{"formula": "Ho₂Pt(001) surface", "sg": "No. 62", "xc": "r²SCAN", "surface energy [J/m²]": 1.1}
{"formula": "Re₂TaTi(12-38) surface", "sg": "No. 166", "xc": "GGA-PBEsol", "surface energy [J/m²]": 3.5}
{"formula": "HfOsPdSb₂Zr(011) surface", "sg": "No. 25", "xc": "r²SCAN", "remark": "may be polar", "surface energy [J/m²]": 1.7}
{"formula": "NiAs-type MgSe(10-10) surface", "xc": "r²SCAN", "surface energy [J/m²]": 0.7}
{"formula": "AlNTi₃(001) surface", "sg": "No. 63", "xc": "r²SCAN", "surface energy [J/m²]": 2.1}
{"formula": "BReRu(100) surface", "sg": "No. 65", "xc": "r²SCAN", "remark": "perhaps lowered by a distortion", "surface energy [J/m²]": 1.4}
{"formula": "ordered Ga₁.₅Al₁.₅O₄(11-2) surface", "sg": "No. 8", "xc": "r²SCAN", "surface energy [J/m²]": 1.1}
{"formula": "Cd4ZnTe5", "sg": "R3m", "case": "(11-23) surface", "xc": "r2SCAN+rVV10", "surface energy [J/m²]": 0.4}
{"formula": "Ge₂PbSnTe₄(01-18) surface", "sg": "No. 160", "xc": "r²SCAN", "surface energy [J/m²]": 0.2}
{"formula": "Nb₂O₄V(010) surface", "sg": "No. 58", "xc": "r2SCAN+U", "remark": "may be polar", "surface energy [J/m²]": 1.9}
{"formula": "Cu₂MnO₄Sn(31-1) surface", "sg": "No. 10", "xc": "r²SCAN", "surface energy [J/m²]": 0.6}
{"formula": "BC₂F₁₃OSe(010) surface", "sg": "No. 1", "xc": "r2SCAN+D4", "surface energy [J/m²]": 0.0}
{"formula": "Ge₂NaO₆Sr(110) surface", "sg": "No. 225", "xc": "r2SCAN+rVV10", "surface energy [J/m²]": 1.2}
{"formula": "Li₃Lu₃Pb₂Te₈(101) surface", "sg": "No. 10", "xc": "r2SCAN+rVV10", "remark": "may be polar", "surface energy [J/m²]": 0.6}
{"formula": "AuBiCaSr(201) surface", "sg": "No. 129", "xc": "r²SCAN", "surface energy [J/m²]": 0.5}
{"formula": "CaCuNiO₄(101) surface", "sg": "No. 62", "xc": "r²SCAN", "surface energy [J/m²]": 1.2}